Relaxed structures from a DFT study of W on Ir's site at the 1/2⟨110⟩ 60° dislocation in Ir (Fm-3m)

They can include metastable forms and reference structures, such as a clean host or a free molecule. Learned potentials proposed many of the starting structures, and made any amorphous part.

The defect in the dipole's cell (Ir629W), relaxed in PBEsol with the first 426 atoms held:
630
Lattice="41.2196 0 -0.6772 1.2199 26.5685 0.7014 0 0 8.1259" pbc="T T T"
Ir 24.336 1.26 -0.314
Ir 26.027 3.374 -0.24
Ir 27.737 5.492 -0.171
Ir 22.82 5.698 -0.175
Ir 34.148 7.5 -0.118
Ir 38.822 7.468 -0.115
Ir 29.502 7.641 -0.119
Ir 24.94 7.872 -0.109
Ir 20.484 8.04 -0.073
Ir 35.735 9.694 -0.085
Ir 40.367 9.702 -0.11
Ir 31.114 9.81 -0.072
Ir 26.536 10.019 -0.053
Ir 37.292 11.902 -0.063
Ir 16.011 7.983 0.024
Ir 21.998 10.23 -0.01
Ir 32.693 11.983 -0.032
Ir 28.119 12.183 -0.007
Ir 23.564 12.403 0.025
Ir 29.71 14.351 0.036
Ir 17.475 10.246 0.074
Ir 19.005 12.484 0.07
Ir 25.146 14.57 0.064
Ir 15.953 14.682 0.139
Ir 20.551 14.695 0.09
Ir 26.728 16.74 0.107
Ir 22.118 16.889 0.12
Ir 12.946 10.178 0.213
Ir 14.444 12.432 0.158
Ir 11.351 14.57 0.23
Ir 28.342 18.902 0.157
Ir 23.715 19.074 0.159
Ir 25.382 21.24 0.206
Ir 11.497 7.925 0.259
Ir 9.859 12.287 0.304
Ir 27.056 23.379 0.269
Ir 28.732 25.497 0.338
Ir 23.893 25.694 0.313
Ir 8.376 9.992 0.387
Ir 5.27 12.09 0.448
Ir 6.76 14.384 0.36
Ir 2.274 7.549 0.544
Ir 6.922 7.704 0.468
Ir 3.773 9.811 0.503
Ir 5.506 5.436 0.586
Ir 0.671 11.952 0.553
Ir 7.292 1.122 0.678
Ir 8.803 3.365 0.669
Ir 10.305 5.602 0.677
Ir 12.145 1.304 0.775
Ir 17.028 1.386 0.948
Ir 13.699 3.519 0.879
Ir 21.9 1.357 1.022
Ir 18.641 3.585 1.041
Ir 26.766 1.15 1.052
Ir 28.447 3.265 1.122
Ir 23.597 3.489 1.104
Ir 15.245 5.711 1.092
Ir 30.131 5.398 1.186
Ir 25.317 5.599 1.183
Ir 20.22 5.746 1.175
Ir 36.484 7.469 1.239
Ir 41.159 7.496 1.235
Ir 31.819 7.558 1.235
Ir 27.206 7.746 1.238
Ir 18.258 8.008 1.315
Ir 22.705 7.995 1.259
Ir 33.421 9.737 1.276
Ir 38.051 9.682 1.26
Ir 28.818 9.905 1.289
Ir 24.265 10.141 1.319
Ir 34.992 11.925 1.309
Ir 39.591 11.913 1.266
Ir 30.401 12.073 1.334
Ir 19.733 10.259 1.379
Ir 25.842 12.299 1.363
Ir 21.284 12.469 1.398
Ir 31.987 14.239 1.375
Ir 27.432 14.466 1.405
Ir 22.851 14.649 1.43
Ir 13.752 7.978 1.495
Ir 15.216 10.219 1.49
Ir 16.726 12.467 1.462
Ir 13.652 14.636 1.533
Ir 18.251 14.704 1.465
Ir 29.015 16.632 1.451
Ir 24.428 16.827 1.468
Ir 15.171 16.891 1.512
Ir 19.802 16.921 1.481
Ir 12.038 19.034 1.535
Ir 26.037 19 1.513
Ir 16.707 19.131 1.51
Ir 21.382 19.122 1.511
Ir 8.789 21.141 1.481
Ir 13.537 21.285 1.504
Ir 18.272 21.353 1.531
Ir 10.291 23.387 1.456
Ir 15.081 23.522 1.514
Ir 11.82 25.629 1.454
Ir 12.154 12.372 1.579
Ir 9.054 14.484 1.645
Ir 10.546 16.768 1.584
Ir 27.77 21.151 1.564
Ir 23.007 21.306 1.554
Ir 24.653 23.467 1.613
Ir 19.867 23.557 1.579
Ir 16.652 25.742 1.564
Ir 21.483 25.749 1.647
Ir 9.222 7.81 1.74
Ir 10.664 10.097 1.656
Ir 7.565 12.187 1.735
Ir 26.309 25.604 1.682
Ir 6.079 9.893 1.807
Ir 3.131 5.362 1.928
Ir 4.603 7.618 1.871
Ir 1.461 9.747 1.895
Ir 2.972 12.011 1.86
Ir 6.399 3.274 1.99
Ir 7.892 5.521 1.958
Ir 9.719 1.218 2.072
Ir 11.224 3.461 2.081
Ir 14.583 1.353 2.225
Ir 19.468 1.397 2.347
Ir 16.165 3.555 2.34
Ir 12.782 5.647 2.277
Ir 24.336 1.26 2.395
Ir 21.138 3.581 2.435
Ir 26.027 3.374 2.469
Ir 27.737 5.492 2.538
Ir 17.706 5.741 2.507
Ir 22.82 5.698 2.534
Ir 34.148 7.5 2.59
Ir 38.822 7.468 2.594
Ir 29.502 7.641 2.589
Ir 24.94 7.872 2.6
Ir 20.484 8.04 2.636
Ir 35.735 9.694 2.624
Ir 40.367 9.702 2.598
Ir 31.114 9.81 2.636
Ir 37.292 11.902 2.645
Ir 16.011 7.983 2.732
Ir 26.536 10.019 2.656
Ir 21.998 10.23 2.698
Ir 32.693 11.983 2.677
Ir 28.119 12.183 2.702
Ir 23.564 12.403 2.733
Ir 29.71 14.351 2.745
Ir 17.475 10.246 2.783
Ir 19.005 12.484 2.778
Ir 25.146 14.57 2.772
Ir 15.953 14.682 2.848
Ir 20.551 14.695 2.799
Ir 26.728 16.74 2.816
Ir 17.486 16.921 2.847
Ir 22.118 16.889 2.828
Ir 11.166 21.22 2.848
Ir 12.688 23.464 2.837
Ir 9.407 25.544 2.772
Ir 12.946 10.178 2.922
Ir 14.444 12.432 2.867
Ir 11.351 14.57 2.938
Ir 12.857 16.839 2.896
Ir 28.342 18.902 2.866
Ir 9.711 18.96 2.923
Ir 14.371 19.093 2.871
Ir 19.045 19.142 2.863
Ir 23.715 19.074 2.867
Ir 25.382 21.24 2.915
Ir 15.905 21.333 2.87
Ir 20.639 21.343 2.898
Ir 17.475 23.554 2.904
Ir 14.233 25.7 2.857
Ir 11.497 7.925 2.968
Ir 9.859 12.287 3.013
Ir 8.244 16.68 2.993
Ir 27.056 23.379 2.977
Ir 22.258 23.529 2.953
Ir 28.732 25.497 3.046
Ir 23.893 25.694 3.022
Ir 19.07 25.762 2.969
Ir 8.376 9.992 3.096
Ir 6.76 14.384 3.069
Ir 6.922 7.704 3.177
Ir 3.773 9.811 3.212
Ir 5.27 12.09 3.156
Ir 5.506 5.436 3.295
Ir 2.274 7.549 3.253
Ir 0.671 11.952 3.262
Ir 7.292 1.122 3.386
Ir 8.803 3.365 3.377
Ir 10.305 5.602 3.386
Ir 12.145 1.304 3.484
Ir 13.699 3.519 3.587
Ir 17.028 1.386 3.657
Ir 21.9 1.357 3.731
Ir 18.641 3.585 3.749
Ir 26.766 1.15 3.761
Ir 28.447 3.265 3.831
Ir 23.597 3.489 3.813
Ir 15.245 5.711 3.801
Ir 30.131 5.398 3.894
Ir 25.317 5.599 3.892
Ir 20.22 5.746 3.883
Ir 36.484 7.469 3.947
Ir 41.159 7.496 3.944
Ir 31.819 7.558 3.943
Ir 27.206 7.746 3.947
Ir 18.258 8.008 4.023
Ir 22.705 7.995 3.968
Ir 33.421 9.737 3.985
Ir 38.051 9.682 3.968
Ir 28.818 9.905 3.998
Ir 24.265 10.141 4.028
Ir 34.992 11.925 4.018
Ir 39.591 11.913 3.974
Ir 30.401 12.073 4.043
Ir 19.733 10.259 4.088
Ir 25.842 12.299 4.071
Ir 21.284 12.469 4.106
Ir 31.987 14.239 4.084
Ir 27.432 14.466 4.114
Ir 22.851 14.649 4.139
Ir 13.752 7.978 4.203
Ir 15.216 10.219 4.199
Ir 16.726 12.467 4.17
Ir 13.652 14.636 4.241
Ir 18.251 14.704 4.174
Ir 29.015 16.632 4.16
Ir 24.428 16.827 4.177
Ir 15.171 16.891 4.221
Ir 19.802 16.921 4.19
Ir 12.038 19.034 4.244
Ir 26.037 19 4.222
Ir 16.707 19.132 4.218
Ir 21.382 19.122 4.219
Ir 8.789 21.141 4.19
Ir 13.537 21.285 4.213
Ir 18.272 21.353 4.239
Ir 10.291 23.387 4.164
Ir 15.081 23.522 4.222
Ir 11.82 25.629 4.163
Ir 12.154 12.372 4.288
Ir 10.546 16.768 4.292
Ir 27.77 21.151 4.273
Ir 23.007 21.306 4.263
Ir 24.653 23.467 4.322
Ir 19.867 23.557 4.287
Ir 16.652 25.742 4.273
Ir 9.222 7.81 4.449
Ir 10.664 10.097 4.365
Ir 7.565 12.187 4.444
Ir 9.054 14.484 4.353
Ir 26.309 25.604 4.39
Ir 21.483 25.749 4.355
Ir 6.079 9.893 4.516
Ir 3.131 5.362 4.637
Ir 4.603 7.618 4.579
Ir 1.461 9.747 4.604
Ir 2.972 12.011 4.569
Ir 6.399 3.274 4.699
Ir 7.892 5.521 4.667
Ir 9.719 1.218 4.78
Ir 11.224 3.461 4.79
Ir 14.583 1.353 4.933
Ir 16.165 3.555 5.048
Ir 12.782 5.647 4.985
Ir 24.336 1.26 5.103
Ir 19.468 1.397 5.056
Ir 21.138 3.581 5.144
Ir 26.027 3.374 5.178
Ir 27.737 5.492 5.246
Ir 17.706 5.741 5.216
Ir 22.82 5.698 5.243
Ir 34.148 7.5 5.299
Ir 38.822 7.468 5.302
Ir 29.502 7.641 5.298
Ir 24.94 7.872 5.308
Ir 20.484 8.04 5.344
Ir 35.735 9.694 5.333
Ir 40.367 9.702 5.307
Ir 31.114 9.81 5.345
Ir 16.011 7.983 5.441
Ir 26.536 10.019 5.365
Ir 21.998 10.23 5.407
Ir 37.292 11.902 5.354
Ir 32.693 11.983 5.385
Ir 28.119 12.183 5.411
Ir 23.564 12.403 5.442
Ir 17.475 10.246 5.492
Ir 19.005 12.484 5.487
Ir 29.71 14.351 5.454
Ir 25.146 14.57 5.481
Ir 20.551 14.695 5.508
Ir 26.728 16.74 5.525
Ir 22.118 16.889 5.537
Ir 12.688 23.464 5.546
Ir 9.407 25.544 5.481
Ir 12.946 10.178 5.63
Ir 14.444 12.432 5.576
Ir 11.351 14.57 5.647
Ir 15.953 14.682 5.556
Ir 12.857 16.839 5.605
Ir 17.486 16.921 5.556
Ir 28.342 18.902 5.574
Ir 9.711 18.96 5.631
Ir 14.371 19.093 5.58
Ir 19.045 19.142 5.572
Ir 23.715 19.074 5.576
Ir 11.166 21.22 5.557
Ir 25.382 21.24 5.623
Ir 15.905 21.333 5.579
Ir 20.639 21.343 5.607
Ir 17.475 23.554 5.613
Ir 14.233 25.7 5.565
Ir 11.497 7.925 5.676
Ir 9.859 12.287 5.722
Ir 8.244 16.68 5.702
Ir 27.056 23.379 5.686
Ir 22.258 23.529 5.662
Ir 23.893 25.694 5.73
Ir 19.07 25.762 5.678
Ir 8.376 9.992 5.804
Ir 6.76 14.384 5.778
Ir 28.732 25.497 5.755
Ir 6.922 7.704 5.885
Ir 3.773 9.811 5.921
Ir 5.27 12.09 5.865
Ir 5.506 5.436 6.003
Ir 2.274 7.549 5.961
Ir 0.671 11.952 5.971
Ir 7.292 1.122 6.095
Ir 8.803 3.365 6.086
Ir 10.305 5.602 6.094
Ir 12.145 1.304 6.192
Ir 13.699 3.519 6.296
Ir 17.028 1.386 6.366
Ir 21.9 1.357 6.439
Ir 26.766 1.15 6.47
Ir 28.447 3.265 6.539
Ir 23.597 3.489 6.521
Ir 18.641 3.585 6.458
Ir 15.245 5.711 6.509
Ir 30.131 5.398 6.603
Ir 25.317 5.599 6.6
Ir 20.22 5.746 6.592
Ir 36.484 7.469 6.656
Ir 41.159 7.496 6.652
Ir 31.819 7.558 6.652
Ir 27.206 7.746 6.655
Ir 18.258 8.008 6.732
Ir 22.705 7.995 6.677
Ir 33.421 9.737 6.694
Ir 38.051 9.682 6.677
Ir 28.818 9.905 6.707
Ir 24.265 10.141 6.737
Ir 34.992 11.925 6.726
Ir 39.591 11.913 6.683
Ir 19.733 10.259 6.796
Ir 30.401 12.073 6.752
Ir 25.842 12.299 6.78
Ir 21.284 12.469 6.815
Ir 31.987 14.239 6.792
Ir 27.432 14.466 6.823
Ir 22.851 14.649 6.848
Ir 13.752 7.978 6.912
Ir 15.216 10.219 6.908
Ir 16.726 12.467 6.879
Ir 18.251 14.704 6.882
Ir 29.015 16.632 6.869
Ir 24.428 16.827 6.886
Ir 15.171 16.891 6.929
Ir 19.802 16.921 6.899
Ir 26.037 19 6.931
Ir 16.707 19.132 6.927
Ir 21.382 19.122 6.928
Ir 8.789 21.141 6.899
Ir 13.537 21.285 6.922
Ir 18.272 21.353 6.948
Ir 10.291 23.387 6.873
Ir 15.081 23.522 6.931
Ir 11.82 25.629 6.871
Ir 12.154 12.372 6.997
Ir 13.652 14.636 6.95
Ir 10.546 16.768 7.001
Ir 12.038 19.034 6.952
Ir 27.77 21.151 6.981
Ir 23.007 21.306 6.971
Ir 24.653 23.467 7.03
Ir 19.867 23.557 6.996
Ir 16.652 25.742 6.982
Ir 10.664 10.097 7.074
Ir 9.054 14.484 7.062
Ir 26.309 25.604 7.099
Ir 21.483 25.749 7.064
Ir 9.222 7.81 7.158
Ir 6.079 9.893 7.224
Ir 7.565 12.187 7.153
Ir 3.131 5.362 7.346
Ir 4.603 7.618 7.288
Ir 1.461 9.747 7.313
Ir 2.972 12.011 7.277
Ir 6.399 3.274 7.407
Ir 7.892 5.521 7.376
Ir 9.719 1.218 7.489
Ir 11.224 3.461 7.498
Ir 14.583 1.353 7.642
Ir 12.782 5.647 7.694
Ir 19.468 1.397 7.765
Ir 16.165 3.555 7.757
Ir 21.138 3.581 7.852
Ir 17.706 5.741 7.925
Ir 9.407 25.544 8.19
Ir 12.857 16.839 8.313
Ir 17.486 16.921 8.265
Ir 9.711 18.96 8.34
Ir 14.371 19.093 8.289
Ir 19.045 19.142 8.28
Ir 11.166 21.22 8.266
Ir 15.905 21.333 8.287
Ir 20.639 21.343 8.316
Ir 12.688 23.464 8.254
Ir 17.475 23.554 8.321
Ir 14.233 25.7 8.274
Ir 8.244 16.68 8.411
Ir 22.258 23.529 8.371
Ir 19.07 25.762 8.387
Ir 34.022 0.872 -0.262
Ir 29.189 1.042 -0.293
Ir 38.845 0.855 -0.197
Ir 35.641 3.061 -0.195
Ir 30.853 3.171 -0.225
Ir 32.51 5.322 -0.163
Ir 40.43 3.069 -0.13
Ir 37.247 5.256 -0.143
Ir 38.825 14.129 -0.055
Ir 40.342 16.377 -0.075
Ir 41.809 18.623 -0.06
Ir 34.265 14.157 0.003
Ir 35.822 16.353 0.028
Ir 31.289 16.511 0.081
Ir 37.315 18.569 0.093
Ir 32.865 18.653 0.138
Ir 35.216 20.89 0.218
Ir 30.177 21.048 0.209
Ir 40.252 20.877 0.279
Ir 36.88 23.016 0.325
Ir 31.893 23.161 0.282
Ir 3.666 16.477 0.445
Ir 41.741 23.074 0.432
Ir 38.462 25.218 0.421
Ir 33.597 25.282 0.359
Ir 2.172 14.21 0.517
Ir 2.463 0.947 0.607
Ir 3.996 3.19 0.608
Ir 0.762 5.302 0.564
Ir 31.606 0.945 1.072
Ir 36.423 0.863 1.129
Ir 33.25 3.098 1.143
Ir 38.035 3.051 1.185
Ir 34.88 5.274 1.201
Ir 39.615 5.263 1.228
Ir 36.545 14.124 1.334
Ir 41.105 14.16 1.255
Ir 38.084 16.34 1.338
Ir 2.127 25.265 1.278
Ir 33.557 16.406 1.413
Ir 39.545 18.612 1.398
Ir 3.985 20.982 1.366
Ir 5.488 23.211 1.396
Ir 6.989 25.454 1.384
Ir 35.09 18.58 1.472
Ir 30.62 18.785 1.505
Ir 7.399 18.869 1.626
Ir 37.759 20.843 1.584
Ir 32.625 20.938 1.563
Ir 29.471 23.274 1.63
Ir 5.952 16.578 1.71
Ir 39.298 23.029 1.687
Ir 34.305 23.056 1.66
Ir 36.026 25.212 1.743
Ir 31.157 25.389 1.7
Ir 4.466 14.287 1.794
Ir 2.839 18.655 1.85
Ir 40.898 25.237 1.838
Ir 0.044 0.879 1.903
Ir 1.601 3.116 1.935
Ir 1.387 16.411 1.886
Ir 4.876 1.032 1.998
Ir 34.014 0.874 2.447
Ir 29.189 1.042 2.416
Ir 1.47 20.95 2.401
Ir 38.84 0.851 2.513
Ir 35.643 3.056 2.516
Ir 30.853 3.171 2.485
Ir 32.508 5.323 2.546
Ir 40.428 3.066 2.578
Ir 37.247 5.256 2.566
Ir 40.343 16.379 2.635
Ir 41.808 18.632 2.647
Ir 38.825 14.13 2.655
Ir 34.265 14.157 2.711
Ir 35.822 16.353 2.736
Ir 3.076 23.106 2.692
Ir 4.56 25.356 2.697
Ir 31.289 16.511 2.79
Ir 37.311 18.571 2.802
Ir 32.865 18.652 2.848
Ir 6.401 21.054 2.814
Ir 7.886 23.302 2.784
Ir 35.194 20.882 2.922
Ir 30.168 21.046 2.918
Ir 40.238 20.89 2.981
Ir 36.815 23.009 3.046
Ir 31.884 23.161 2.993
Ir 5.107 18.755 3.076
Ir 38.451 25.205 3.129
Ir 33.589 25.287 3.069
Ir 2.172 14.211 3.225
Ir 3.666 16.476 3.152
Ir 41.78 23.077 3.151
Ir 2.464 0.948 3.314
Ir 3.997 3.19 3.316
Ir 0.761 5.3 3.272
Ir 31.606 0.945 3.783
Ir 36.421 0.86 3.821
Ir 33.25 3.097 3.853
Ir 38.034 3.051 3.893
Ir 34.88 5.274 3.906
Ir 39.615 5.262 3.937
Ir 36.544 14.123 4.043
Ir 41.104 14.16 3.963
Ir 38.084 16.345 4.045
Ir 2.131 25.269 3.985
Ir 33.558 16.405 4.122
Ir 39.55 18.62 4.101
Ir 3.988 20.975 4.078
Ir 5.489 23.21 4.107
Ir 6.991 25.455 4.093
Ir 35.09 18.581 4.185
Ir 30.621 18.786 4.215
Ir 7.399 18.868 4.335
Ir 32.622 20.938 4.273
Ir 37.778 20.856 4.288
Ir 29.472 23.274 4.338
Ir 5.951 16.578 4.419
Ir 34.305 23.053 4.353
Ir 36.022 25.212 4.446
Ir 31.156 25.389 4.411
Ir 4.467 14.287 4.502
Ir 39.321 23.047 4.486
Ir 40.905 25.243 4.536
Ir 0.047 0.881 4.616
Ir 1.602 3.118 4.643
Ir 1.386 16.411 4.596
Ir 2.841 18.651 4.556
Ir 4.876 1.032 4.707
Ir 29.189 1.042 5.124
Ir 1.467 20.94 5.106
Ir 34.022 0.872 5.155
Ir 38.847 0.859 5.222
Ir 35.641 3.059 5.225
Ir 30.853 3.171 5.193
Ir 40.429 3.068 5.285
Ir 32.51 5.322 5.254
Ir 37.247 5.255 5.275
Ir 40.341 16.379 5.345
Ir 38.825 14.128 5.364
Ir 34.265 14.158 5.421
Ir 35.824 16.356 5.445
Ir 41.814 18.621 5.356
Ir 3.08 23.107 5.385
Ir 4.56 25.356 5.406
Ir 31.289 16.511 5.498
Ir 37.314 18.577 5.506
Ir 6.401 21.054 5.524
Ir 7.888 23.303 5.492
Ir 32.865 18.653 5.557
Ir 35.215 20.893 5.629
Ir 30.174 21.047 5.629
Ir 40.23 20.875 5.676
Ir 31.891 23.161 5.703
Ir 5.105 18.757 5.784
Ir 36.862 23.025 5.755
Ir 33.596 25.282 5.779
Ir 2.173 14.21 5.933
Ir 3.666 16.476 5.861
Ir 41.738 23.072 5.868
Ir 38.466 25.214 5.85
Ir 2.463 0.947 6.022
Ir 3.997 3.19 6.025
Ir 0.762 5.301 5.982
Ir 36.433 0.848 6.537
Ir 31.607 0.944 6.49
Ir 38.034 3.048 6.603
Ir 33.25 3.098 6.561
Ir 34.88 5.275 6.617
Ir 39.615 5.262 6.645
Ir 41.104 14.159 6.672
Ir 2.125 25.265 6.695
Ir 36.545 14.124 6.751
Ir 33.558 16.405 6.83
Ir 38.085 16.352 6.754
Ir 39.551 18.618 6.814
Ir 3.983 20.981 6.786
Ir 5.486 23.209 6.816
Ir 6.988 25.453 6.802
Ir 35.092 18.579 6.891
Ir 30.619 18.784 6.923
Ir 7.398 18.869 7.043
Ir 32.648 20.945 6.982
Ir 37.73 20.863 7
Ir 29.467 23.273 7.048
Ir 5.951 16.578 7.127
W 39.308 23.004 7.15
Ir 34.346 23.058 7.068
Ir 31.157 25.387 7.119
Ir 4.466 14.288 7.211
Ir 36.025 25.218 7.16
Ir 40.883 25.234 7.249
Ir 0.061 0.895 7.325
Ir 1.389 16.403 7.303
Ir 2.841 18.651 7.267
Ir 4.873 1.03 7.416
Ir 1.601 3.117 7.352
Ir 1.463 20.93 7.81
Ir 3.036 23.103 8.1
Ir 4.548 25.35 8.114
Ir 6.4 21.056 8.231
Ir 7.891 23.303 8.201
Ir 5.106 18.757 8.494
